Calculated properties

Calculations on tetragonal ZrSnTe (zirconium tin telluride) [P4/nmm] with r²SCAN+rVV10, for its lowest face yield a surface formation energy per unit area of 0.56 J/m2 and a WF of 4.74 eV.
Calculations on monoclinic SrCoRuO$_{5}$ (strontium cobalt ruthenium oxide) [C2/c] with r2SCAN meta-GGA yield a ρ of 5.30 g cm⁻³, an energy relative to competing phases of 41 meV atom⁻¹ and an E$_{coh}$ of 5.12 eV/atom.
With r²SCAN+rVV10, we obtain for cubic Ho$_{3}$TlC (holmium thallium carbide) [Pm$\bar{3}$m] a modulus of elasticity in shear of 76 GPa and an elastic modulus of 178 GPa.
Calculations on tetragonal NiHf$_{2}$N$_{2}$ (nickel hafnium nitride) [I4/mmm] with r2SCAN meta-GGA yield a formation energy per atom of -1.56 eV/atom.
Calculations on 3R-NbS2 [R3m] with r²SCAN+rVV10 yield an energy barrier for interlayer sliding of 1.55 meV Å⁻² and an interlayer sliding barrier (at the harder gap if there are two) of 1.55 meV Å⁻².
Calculations on Ag2CdSiTeS3 [Cm] with r2SCAN meta-GGA yield a formation energy per atom of -0.46 eV/atom.
Calculations on the (0001) surface of Ti3CdC2 [P63/mmc] with r2SCAN meta-GGA yield an E$_{surf}$ of 1.57 J/m2.
Calculations on cubic NiSbSe [P2$_{1}$3] with r²SCAN+rVV10 yield a total magnetic moment per atom of 0.00 μB/atom.
Calculations on the (100) face of orthorhombic intermetallic Ta$_{2}$NbRh$_{3}$ [Pmma] with the study of adsorption in the RPA (on RPBE's orbitals and structures) yield a RPA energy of atop CO relative to its most stable non-atop site of 0.69 eV.
Calculations on Ca2MgWO6 [P21/c] with r2SCAN meta-GGA yield an electron polaron level below the CBM of 1.53 eV and a stabilization energy due to electron self-trapping of 0.54 eV.
With GGA-PBEsol, we obtain for tetragonal Y$_{5}$CS$_{4}$ [I4/m] a modulus of elasticity in shear of 66 GPa and an elastic modulus of 163 GPa.
With HSE06 hybrid DFT, we obtain for tetragonal Sr$_{2}$HfO$_{4}$ (strontium hafnium oxide) [P4$_{2}$/ncm] a computed direct gap E$_{g}$^dir of 5.48 eV, a computed band gap with SOC of 5.40 eV, a ρ of 6.51 g cm⁻³ and an energy relative to competing phases of 8 meV atom⁻¹.